Computed values

Q: What does SOGGA give for PdPt₃Se₄ (C2/m)?
A: The electronic DOS in a window of about ±0.2 eV centered on the Fermi energy is 0.491 states/eV per atom.

Q: What does DFT-PBEsol give for Sc2Au3Ag (P4mm)?
A: The min. optical phonon freq. at Γ (imag. as negative) is 70.41 cm-1, the basal-plane resistivity due to electron-phonon scattering at 300 K is 9.352 uOhm cm, the phonon-limited electrical resistivity ρc at 300 K is 14.29 uOhm cm, the e-ph coupling constant is 0.150 and the conduction-electron mean free path at 300 K is 17.18 nm.

Task: estimate the revTPSS result for Ga₃AsS₂ (Immm) (remark: doubtful: it includes the strain energy of another functional's geometry).
Answer: formation energy per atom -0.34 eV atom⁻¹

Q: What does DFT (LDA) give for CsZnGaF6 (P312) (remark: doubtful)?
A: The mh* (harmonic average over directions) is 4.912 m₀.

Q: What does rMS-RPBEl give for CuInSe2 (P-4m2)?
A: The calculated Eg is 0.00 eV.
In the lab, CuInSe2 (chalcopyrite, I-42d) shows a band gap of 1.0 eV (298 K).

Q: What does DFT (r2SCAN) give for BaLa2SnO6 (R3) (+3% uniaxial strain along [0001]) (remark: without LO-TO splitting)?
A: The top zone-centre optical mode is 564 cm-1.

Task: estimate the DFT-PBEsol result for ScIn3GaN5 (R3m) (-0.75% biaxial strain in the (0001) plane) (remark: without LO-TO splitting).
Answer: top zone-centre optical mode 677 cm-1

Task: estimate the rVV10 result for Sb₂STe₂ (C2/m).
Answer: cell volume per atom 31.0 Å^3/atom

Q: What does PET-OMat-S (machine-learned potential) give for Co₄HfNbSi₄ (Cmmm)?
A: The formation energy per atom is -0.66 eV atom⁻¹.

Task: estimate the EAM (force field) result for PdNi₂Al (P4/mmm) (under 7.5 GPa) (remark: without LO-TO splitting).
Answer: top zone-centre optical mode 332 cm-1

Task: estimate the DFT-PBEsol result for BeNa₂SnS₄ (I4̄).
Answer: bulk modulus B0 36 GPa

Q: What does PET-OMat-S (machine-learned potential) give for Sc₃AsS₂ (P3̄m1)?
A: The cell volume per atom is 18.7 Å^3/atom.

Task: estimate the hybrid DFT (HSE06) result for Cu2Ga3 (P-3m1).
Answer: cell volume per atom 15.4 Å^3/atom

Q: What does DFT (LDA) give for RbBrF₂ (P6₃/mmc)?
A: The cell volume per atom is 24.5 Å^3/atom.

Q: What does PBEsol+D3 give for chalcopyrite cadmium silicon diarsenide (shear strain of +1.5% between the [110] and [001] directions)?
A: The strain energy is 0.745 meV per atom and the shear component of the stress tensor is 0.690 GPa.

Q: What does DFT (r2SCAN) give for Sc₂AuCu (Fm3̄m)?
A: The calculated Eg is 0.00 eV.

Q: What does PET-MAD-S 1.6 (machine-learned potential) give for Sr3MgN (Pm-3m)?
A: The bulk modulus B0 is 36 GPa.

Q: What does DFT (r2SCAN) give for RbLi₂BiBr₃Cl₃ (P1) (+1% biaxial strain parallel to (100))?
A: The strain energy is 0.465 meV per atom and the mean in-plane stress σ∥ (positive = tensile) is 0.227 GPa.

Task: estimate the BEEF-vdW result for Sc₄Pt₃ (R3̄m).
Answer: electronic DOS in a window of about ±0.2 eV centered on the Fermi energy 0.675 states/eV per atom

Task: estimate the r²SCAN+rVV10+SOC result for AgSbSn2 (P4/mmm).
Answer: cell volume per atom 24.1 Å^3/atom

Task: estimate the DFT-PBEsol result for MgCd₂O₃ (P3̄m1) (+1.5% biaxial strain parallel to (0001)).
Answer: cell volume per atom 12.0 Å^3/atom

Task: estimate the BLYP result for Y₃AlN (Pm3̄m).
Answer: cell volume per atom 22.7 Å^3/atom

Task: estimate the hybrid DFT (HSE06) result for dihafnium nitride (Hf₂N) (Pnnm) (remark: doubtful: it includes the strain energy of another functional's geometry).
Answer: formation energy per atom -1.28 eV atom⁻¹

Task: estimate the r²SCAN+SOC result for MgZrIrCu (F4̄3m).
Answer: electronic DOS in a window of about ±0.2 eV centered on the Fermi energy 0.577 states/eV per atom